Calculated properties

We ran ωB97M-V//r2SCAN+rVV10 on CO2 adsorbed on bare β-Si3N4(0001) (coverage 0.67 per nm², intact) (remark: not checked against measurements; the surface is metastable, as it has a lower form) and found that its adsorption energy (negative if bound) is -3.71 eV.
We ran RPBE//rev-vdW-DF2 on NiCp(NO) adsorbed on Ni-terminated δ-Ni2Si(100) (axes b < a < c) precovered with 7.6 H per nm² (surface cell area 1.05 nm²) (remark: the same calculation in rev-vdW-DF2 missed its lab check on clean surfaces; the layer rearranges into a higher form than its reference, and a lower one may exist) and found that its adsorption energy (negative if bound) is -0.82 eV.
We ran rev-vdW-DF2 on Ir(MeCp)(chd) adsorbed on Ir(211) precovered with 7.7 O per nm² (1.82 nm² cell, chd: 1,3-cyclohexadiene) (remark: this method missed its lab check on clean surfaces; an adsorbate's ring lies on the surface, and has nearly left its metal; an adsorbed state may be short-lived) and found that its adsorption energy (negative if bound) is -2.33 eV.
When Ru(C6H6)(chd) adsorbed on Al/Ru-terminated RuAl(110) (chd: 1,3-cyclohexadiene) is calculated with RPBE//rev-vdW-DF2 (remark: the same calculation in rev-vdW-DF2 missed its lab check), the adsorption energy (negative if bound) is 0.39 eV and the formation energy (against Ru(s), CH4(g) and H2(g)) is 15.72 eV.
We ran rev-vdW-DF2 on MoO₂Br₂ on Mo(110) with 14.3 preadsorbed Al atoms per nm² (surface cell area 1.12 nm²) (remark: this method missed its lab check on clean surfaces; an adsorbed state may be short-lived; it may split as it lands) and found that its adsorption energy (negative if bound) is -3.74 eV and its change in adsorption energy from the clean surface (positive if weaker) is 1.70 eV.
When CH₃CH₂OH(ads) on Ru(0001) (1.9 CH3C5H4/nm² preadsorbed) (surface cell area 1.59 nm²) is calculated with RPBE//rev-vdW-DF2 (remark: the same calculation in rev-vdW-DF2 missed its lab check on clean surfaces), the adsorption energy (negative if bound) is 0.20 eV.
We ran RPBE-D3//r2SCAN+rVV10 on ZnEt2 adsorbed on bare tetragonal SrTiO3(001), TiO2-ended (coverage 0.83 per nm², intact) (remark: not checked against measurements; the real surface's reconstruction is left out; at best metastable, as a reacted form is lower in r2SCAN+rVV10) and found that its adsorption energy (negative if bound) is -1.17 eV.
We ran vdW-DF2 on SiH2(NHtBu)2 adsorbed on W(110), with half a layer of O in threefold hollows (2×1) (0.59 intact molecules per nm²) (remark: not checked against measurements; at best metastable, as a reacted form is lower in r2SCAN+rVV10) and found that its adsorption energy (negative if bound) is -0.95 eV.
We ran r2SCAN+rVV10 on Ru(EtCp)2 adsorbed on amorphous HfO2 with 6.7 F per nm² (0.84 intact molecules per nm²) (remark: not checked against measurements; one small patch, and a learned potential made the glass; the surface is metastable, as it has a lower form) and found that its adsorption energy (negative if bound) is -1.44 eV.
We ran optB88-vdW//rev-vdW-DF2 on Al(CH₃)₃* on Al/Rh-terminated RhAl(110) precovered with 3.0 PF₃/nm² (surface cell area 1.01 nm²) (remark: the same calculation in rev-vdW-DF2 missed its lab check on clean surfaces; a bond is so stretched that an adsorbate may be little more than its pieces; an adsorbed state may be short-lived) and found that its adsorption energy (negative if bound) is -1.26 eV and its change in adsorption energy from the clean surface (positive if weaker) is 0.17 eV.
When EtSH adsorbed on Ge(111), with one Cl on each top Ge atom (0.80 intact molecules per nm²) is calculated with rev-vdW-DF2//r2SCAN+rVV10 (remark: not checked against measurements), the adsorption energy (negative if bound) is -0.25 eV.
When HCHO adsorbed on N-terminated ε-TaN(10-11) is calculated with RPBE//rev-vdW-DF2 (remark: the same calculation in rev-vdW-DF2 missed its lab check), the adsorption energy (negative if bound) is -2.40 eV and the formation energy (against CH4(g), H2O(g) and H2(g)) is -0.03 eV.